First-principles data

OH-terminated α-cristobalite SiO₂(101) with 4.9 single Si-OH groups per nm², band of the Si-O stretch of OH bonded to Si (2 modes per cell) at the reacting site before the step Hf-O-H* + SiCl4 → Hf-O-SiCl3* + HCl (earlier: HfCl4 binds at O-H and loses Cl as HCl, then H2O replaces the grafted group's Cl with OH, releasing HCl (three times)), 1.6 nm² per periodic cell by r2SCAN+rVV10 (remark: such values missed their lab check in r2SCAN+rVV10) → ω_harm (lowest mode of the band) 934 cm⁻¹, ω_harm (highest mode of the band) 960 cm⁻¹
bare Ru(0001) surface, band of the antisymmetric deformation of CH3 bonded to N (mixed with the umbrella of CH3 bonded to N; the higher in wavenumber of 2 such; 2 modes per cell) at the reacting site before the step SiMe3* → SiMe2* + Me* (earlier: SiMe3(NMe2) dissociates at its bond to NMe2), 1.0 nm² per periodic cell by r2SCAN+rVV10 (remark: such values missed their lab check in r2SCAN+rVV10) → ω_harm (lowest mode of the band) 1471 cm⁻¹, ω_harm (highest mode of the band) 1490 cm⁻¹
Si(100)-2×1 saturated with one NH₂ and one H per dimer (NH₂ groups aligned on one side of the row), band of the Si-N stretch of NH2 bonded to Si (2 modes per cell) at the reacting site after the step N-H* + HfCl4 → N-HfCl3* + HCl, 1.2 nm² per periodic cell by r2SCAN+rVV10 (remark: the product may have lower forms) → ω_harm (lowest mode of the band) 792 cm⁻¹, ω_harm (highest mode of the band) 806 cm⁻¹